According to transition-state theory on rev-vdW-DF2//r2SCAN+rVV10, the reaction La-O-H* + SiCl4 → La-O-SiCl3* + HCl (next cycle's ligand exchange; following O-H* + LaCp3 → O-La(C5H5)2* + CpH and then O-La(C5H5)2* + H2O → O-La(C5H5)(OH)* + CpH and then O-La(C5H5)(OH)* + H2O → O-La(OH)2* + CpH; the grafted La is bonded to two O and two OH of the surface) on (101) face of α-cristobalite (SiO2) bearing 4.9 single silanols (≡Si–OH) per square nanometre (cell area 1.63 nm²) (remark: r2SCAN+rVV10 missed its lab check on barriers; a lower path may exist; the starting surface has a lower form) has a log10 of the rate constant of crossing the barrier in s⁻¹ (from an intermediate, 100 °C) of 7.2, a log10 of the rate constant of crossing the barrier in s⁻¹ (from an intermediate, 200 °C) of 8.4, a log10 of the rate constant of crossing the barrier in s⁻¹ (from an intermediate, 300 °C) of 9.2 and a log10 of the rate constant of crossing the barrier in s⁻¹ (from an intermediate, 400 °C) of 9.8.
At the RPBE//r2SCAN+rVV10 level, the reaction OMe* → H2C=O* + H* (ligand's decomposition on a metal; following MeOH → OMe* + H) on bare Pt(111) (1.07 nm² cell) (remark: not checked against measurements; its electronic state is in doubt) shows a reaction energy of -0.40 eV and a reaction energy (to the product, at the best site found) of -0.32 eV.
At the PBEsol on HSE06 geometries level, La at the Hf position in ordered Hf0.5Zr0.5O2 (Pc, No. 7) (polar orthorhombic phase, Hf and Zr in alternate (001) planes, charge +1, spin 1, about C1 symmetry, nucleus: Zr with 7 O at 2.03 to 2.28 Å, 8.3 Å from the atom with the most spin) (remark: a lower, rearranged state exists; the defect's images may have set the spin's place) shows a quadrupole coupling eQVzz/h of ⁹¹Zr of 23.1 MHz and a net spin on the atom (in its Voronoi cell) of 0.008 electrons.
At the r2SCAN molecular dynamics level, the recoil ejection of N from the surface of clean TiN(100) surface after addition of 8.4 O/nm² (PKA: N with 3 N–Ti bonds to the surface, depth from topmost atom: 2.26 Å, direction: outward normal, cell: 0.71 nm², temperature: 0 K) (remark: not checked against measurements) shows a threshold recoil energy of 9.86 eV and a ratio of the threshold recoil energy to the frozen-atom removal energy of 1.33.
According to r2SCAN, an added Rh atom in a-GeO2 (total cell charge +2, mean over cells of the lowest-energy site) (remark: this method missed its lab check; a learned potential made the glass) has a distance from Rh to its nearest atom of 2.04 Å.
According to harmonic transition-state theory on rev-vdW-DF2, the reaction SiHI2* → SiI2* + H* on Si-terminated Mo3Si(110) precovered with 14.8 F per nm² (1.35 nm² cell) (remark: this method missed its lab check on clean surfaces' barriers; the surface itself rearranges; the layer rearranges into a lower form than its reference; the layer has a lower arrangement that the search missed; the layer rearranges into a higher form than its reference, and a lower one may exist; may include a further rebuilding of the surface) has a log10 of the backward rate constant in s⁻¹ (300 °C, per site at unit coverages) of 5.1.
At the r2SCAN level, a Zn atom (bonded to 4 O; to 5 O without the defect; 2.41 Å from the defect) at an O vacancy with one H 2.3 Å away (charge +1; as H on metal; the missing O was bonded to 1 In, 1 Ga and 2 Zn; the metals nearest to the vacant site are Ga at 2.0 Å, Zn at 2.2 Å, Zn at 2.4 Å, In at 3.0 Å and Ga at 3.1 Å) in InGaZnO4 with an amorphous structure (remark: such values missed their lab check; a learned potential made the glass) shows a quadrupole coupling C_Q of ⁶⁷Zn of 28.1 MHz and a field-gradient asymmetry η of 0.82.
At the r2SCAN+rVV10//rev-vdW-DF2 level, the reaction SiH2Cl2* → SiHCl2* + H* on Si-terminated NbSi2(10-12) precovered with 9.1 Cl per nm² (1.53 nm² cell) (remark: the same calculation in rev-vdW-DF2 missed its lab check on clean surfaces' barriers; the surface itself rearranges; the layer rearranges into a lower form than its reference; an adsorbed state may be short-lived; it may split as it lands; the layer has a lower arrangement that the search missed; counts from the reactant's rearranged layer; the top may be too high, as its layer is in a higher form than the reactant's; the search may have missed a lower arrangement of the layer; may include a further rebuilding of the surface; the barrier may be far too high, as the top wasn't joined to the reactant; no saddle, as the path falls straight to the products) shows an energy of the proposed path's top above the adsorbed reactant of 1.58 eV.
According to PBEsol on r2SCAN geometries, vacancy-mediated migration of Pt in hafnium carbide (HfC) (Fm-3m, No. 225) (C-substitutional, in a pair with V_C, rich limits at Δμi = 0 or zero vacancy formation energy, whichever is reached first, without other compounds) (remark: the same calculation in r2SCAN missed its lab check; diffusion in real samples may be far faster) has an activation energy of diffusion with equilibrium vacancies (Hf-rich) of 3.64 eV and an activation energy of diffusion with equilibrium vacancies (C-rich) of 4.86 eV.
At the RPBE level, Cu diffusion along the coincidence interface of Ru(0001) with N-terminated wurtzite AlN(000-1) (coincidence-site match of 4:3 surface cells, θ = 30°, AlN strain 0.5%, 0.5%) (remark: the same calculation in r2SCAN missed its lab check; an idealized interface) shows an energy of the substitutional Cu above the most stable state of Cu there of 0.00 eV and an energy of the pair of substitutional Cu and a vacancy on Ru sites above the most stable state of Cu there of 0.64 eV.
At the r2SCAN on HSE06 geometries level, the Be–Mg complex (Be_C–Mg_C) in diamond (C) (charge 0, spin 1, about C3v symmetry, nucleus: C with 4 C at 1.53 to 1.55 Å, 2.38 Å from the atom with the most spin, mean of 3 alike) (remark: in a test radical the isotropic part was over 25% off the all-electron value) shows an isotropic ¹³C hyperfine coupling a of 12.4 MHz and an axial ¹³C hyperfine coupling b (A∥ = a + 2b) of 2.25 MHz.
At the ωB97M-V/SMD//B3LYP-D4 with no outer waters level, the aqueous species Ru(C2H8N2)3³⁺ (octahedral, doublet, ligand bound by 6 amine N; ligand, in any protonation state: ethylenediamine) shows an intrinsic atomic orbital charge on Ru of 1.17 e, a mean intrinsic atomic orbital charge per ethylenediamine ligand of 0.61 e, an intrinsic atomic orbital charge on the most positive H of 0.347 e and a spin population on Ru of 1.03.
According to r2SCAN, an In atom (bonded to 6 O; 3.54 Å from the defect) at an O vacancy with one H 3.4 Å away (charge -1; as H on metal; the missing O was bonded to 4 Zn; the metals nearest to the vacant site are In at 1.8 Å, Zn at 1.9 Å, Zn at 1.9 Å, Zn at 2.7 Å and Zn at 3.1 Å) in amorphous indium zinc oxide with an atomic In:Zn ratio of 1:3 (remark: not checked against measurements; a learned potential made the glass; it may ionize in a larger cell; metals trap two of the electrons, and in HSE06 such forms are almost never as stable as charge +1; without the cell's charged background, about 0.2 eV higher per unit of positive charge; with the core hole its sign may differ) has an initial-state In 1s binding-energy shift (relative to its element's mean in the defect-free film) of -0.55 eV and an initial-state In 1s binding-energy shift (relative to the same atom without the defect) of 0.02 eV.
At the HSE06 level, interstitial W in monoclinic HfO2 (P21/c) (net spin 0 μB at charge +4 and 1 μB at charge +3) (remark: the spin is unsure; a lower electronic state was found; an unsure charge correction; such values missed their lab check) shows an emission width at 0 K (electron capture at charge +4) of 0.50 eV.
At the optB88-vdW//rev-vdW-DF2 level, the reaction CH3OH* → CH3O* + H* on Ru(10-15) precovered with 5.9 C2H5 per nm² (1.35 nm² cell) (remark: the same calculation in rev-vdW-DF2 missed its lab check on clean surfaces' barriers; the layer has a lower arrangement that the search missed; the search may have missed a lower arrangement of the layer; any barrier to entering the layer is left out) shows an energy of the transition state relative to the gas-phase reactant of 0.09 eV.
At the HISS level, oxygen vacancy near the a-Y2O3/a-SiO2 interface (0.7 Å from interface 1 in a-Y2O3, coordinated by 1 Si and 3 Y, EF at the a-Y2O3 VBM, chemical potential referenced to O2 molecules) (remark: one site in one model; a nearby site is lower; a lower state of another sort isn't counted; not checked against measurements) shows a formation energy (charge +1) of 3.50 eV.
According to rev-vdW-DF2, an ordered monolayer of the thiol C18H38S (R-SH → RS* + ½ H2, R = octadecyl) on clean NiAl(110) (molecules packed at 4.33 per nm², 1 to a cell) (remark: not checked against measurements) has a reaction energy per molecule (from the uncoated surface and the gas, negative if favourable) of -2.61 eV, a reaction energy per area (from the uncoated surface and the gas, negative if favourable) of -11.3 eV/nm² and a work function of the uncoated surface of 4.97 eV.
According to r2SCAN+rVV10, t-ZrO2:Ho (P42/nmc) with 12.5% Ho on the cation sublattice and 3.12% charge-compensating V_O on the O sublattice (zero stress, one Zr28Ho4O62 special quasirandom structure (SQS)) has a mean Born effective charge of Ho of 4.00 e, a mean Born effective charge of Zr of 5.40 e and a mean Born effective charge of O of -2.69 e.
At the rev-vdW-DF2 level, Mo(CH2CHCHCH2)2* → Mo(CH2CHCHCH2)(CH2CHCHCH)* + H* on Mo(110) (remark: this method missed its lab check) shows an activation barrier from the adsorbed reactant of 0.58 eV.
At the PBEsol on r2SCAN geometries level, Pt migration by the vacancy mechanism in CuAl2 (I4/mcm) (starting from Pt on Al's site and a vacancy of Al, whose lowest pair has Pt moved to Cu's site) (remark: not checked against measurements; the host rearranges differently round the pair and the lone vacancy) shows a solute-vacancy binding energy (positive if they attract) of 0.28 eV.
At the HSE06 level, an Al vacancy near the interface of SiO2 on the polar faces of Al0.25Ga0.75N (5.9 Å into the Al0.25Ga0.75N from interface 1, the metal face, (0001), of Al0.25Ga0.75N against SiO2, at a site bonded to 4 N) (remark: one site in one model; a metastable level; a broken-symmetry spin state; this method missed its lab check; includes rebonding) shows a vertical level above valence band of Al0.25Ga0.75N (charge +1 to 0) of 1.16 eV, a relaxation energy after the vertical transition (charge +1 to 0) of 0.61 eV and a mass-weighted displacement ΔQ between the charge states (+1/0) of 2.6 amu^½ Å.
According to r2SCAN, Ge on Zr's site next to Sr on Zr's site in monoclinic ZrO2 (P21/c) (charge -2) (remark: such values missed their lab check) has an initial-state O 1s binding-energy shift from the perfect crystal (one atom 4.4 Å from the defect's centre) of -0.73 eV.
According to PBEsol on r2SCAN geometries, solute Rh atoms in tungsten carbide (WC) (P-6m2, No. 187) (Δμi ≤ 0 and vacancy E_f ≥ 0 as the only bounds on the rich limits, no limits from other compounds) (remark: the same calculation in r2SCAN missed its lab check; this route is in doubt) has an equilibrium activation energy of diffusion by C vacancies, from its most stable site (W-rich) of 9.61 eV and an equilibrium activation energy of diffusion by C vacancies, from its most stable site (C-rich) of 11.08 eV.
At the r2SCAN level, Sn at the Rh(111)/TaN(0001) coincidence interface with Ta-terminated WC-type TaN (interfacial solute density of one atom per 1.00 nm², 16:13 surface cells in coincidence at 13.9°, TaN side strained by 1.5% and 1.5%) (remark: this method missed its lab check; an idealized interface, with no sites tried inside the TaN; the host has moments that may be an artifact; the conductor would break within itself first) shows a Rice-Wang change in the work of separation per solute atom (negative if embrittling) (solute on the TaN fracture surface) of -0.27 eV and a change in the work of separation per area (solute on the TaN fracture surface) of -0.04 J/m².
At the HSE06 level, Si at the As position in ordered AlSb0.125As0.875 (F-43m, No. 216) (ordered alloy, 4b site with 4 Al nearest neighbors at an average distance of 2.48 Å, chemical potentials set to those of the pure elements) (remark: not checked against measurements) shows a formation energy with Fermi level in mid gap of 1.89 eV, a most stable charge with Fermi level in mid gap of -1 e and a formation energy with Fermi level at valence band top (charge -1) of 2.72 eV.
At the LAK on r2SCAN geometries level, a Ga atom (bonded to 4 O; 3.59 Å from the defect) at interstitial H (charge -1; as H on metal; nearest metals Zn at 1.7 Å, Ga at 1.7 Å, Zn at 2.5 Å, Ga at 2.9 Å and Ga at 3.1 Å) in amorphous gallium zinc oxide with an atomic Ga:Zn ratio of 5:1 (remark: such values missed their lab check; a learned potential made the glass; usually not the lowest form at this charge) shows a quadrupole coupling C_Q of ⁷¹Ga of 19.8 MHz.
At the ωB97X-D3(BJ) level, the exit-channel complex of the gas-phase MoF6 + Ga(CH3)3 → Mo(CH3)F5 + Ga(CH3)2F ligand exchange (in the singlet electronic state) shows a Mo-F distance (bond that the reaction breaks) of 2.07 Å, a Mo-F Mayer bond order (bond that the reaction breaks) of 0.49, a Ga-C distance (bond that the reaction breaks) of 4.36 Å, a Ga-C Mayer bond order (bond that the reaction breaks) of 0.00, a Mo-C distance (bond that the reaction forms) of 2.13 Å and a Mo-C Mayer bond order (bond that the reaction forms) of 1.10.
At the r2SCAN+rVV10 level, (Zn, Si)-codoped w-GaN with Zn on 8.33% and Si on 8.33% of cation sites ((0001)-oriented film at 0% epitaxial strain, biaxial, one Ga40Zn4Si4N48 special quasirandom structure, uniform switching through the hexagonal layered (h-BN-type) phase) (remark: this method missed its lab check; real films switch at far lower fields) shows an intrinsic coercive field from the path's steepest slope (forward) of 45.0 MV/cm and an intrinsic coercive field from the path's steepest slope (backward) of 44.6 MV/cm.
At the PBEsol ΔSCF on r2SCAN+rVV10 geometries level, a surface F atom (bonded to 2 Zn, and to In of the adsorbate; 0.1 Å below the adsorbate-free surface's top heavy atom) beside reacted InMe3 (split into C2H6In (on F and O) and CH3 (on Zn)) on fluorinated hexagonal (wurtzite) ZnO(10-10) with a surface F density of 11.9 nm⁻² (areal coverage of 0.75 per square nanometer) (remark: its lab check passed, but had no case like this; the surface is metastable, as it has a lower form; other products may be lower) shows a core-level F 1s binding energy (from the vacuum level of the adsorbate-free surface, calibrated to one measured line) of 690.99 eV.
According to rev-vdW-DF2, an ordered monolayer of the carboxylic acid C9H18O2 (R-COOH → RCOO* + ½ H2, R = octyl) on unmodified rhenium (0001) (molecules packed at 4.36 per nm², 2 to a cell) (remark: this kind of calculation missed its lab check; such changes were mostly too negative) has a change in work function on coating of -1.82 eV.
According to r2SCAN, C on the Si site at the tetragonal MoSi2(110)/Ti(0001) coincidence interface (Γ = 1/0.71 atoms/nm², 4:9 interface supercell, twisted by 0.1°, Ti lattice strained 2.8% and 2.5%) (remark: this method missed its lab check; an idealized interface, with no sites tried inside the Ti; a lower structure may exist; a lower, rearranged form isn't counted; the conductor would break within itself first) has a Rice-Wang change in the work of separation per solute atom (negative if embrittling) (solute on the MoSi2 fracture surface) of 0.79 eV and a change in the work of separation per area (solute on the MoSi2 fracture surface) of 0.18 J/m².
At the RPBE on r2SCAN geometries level, vacancy-mediated migration of Co in zirconium carbide (ZrC) (Fm-3m, No. 225) (substitutional on the C site, paired with V_C) (remark: the same calculation in r2SCAN missed its lab check) shows an activation energy of diffusion at a fixed vacancy concentration of 1.56 eV.